Within HSE06 ΔSCF on r2SCAN+rVV10 geometries, a surface In atom (bonded to 4 O; 4.3 Å below the adsorbate-free surface's top heavy atom) beside the adsorbed product of the step O-H* + O-GaMe2* → (O)2GaMe* + CH4 (earlier: GaMe3 binds at O-H and loses Me as CH4) on amorphous InGaZnO4 with 6.9 OH per nm² (coverage 0.86 per nm²) (remark: its lab check passed, but had no case like this; one small patch, and a learned potential made the glass; the surface is metastable, as it has a lower form; the product may have lower forms) is found to have an In 3d5/2 relative binding energy (substrate line set to zero) of 0.35 eV.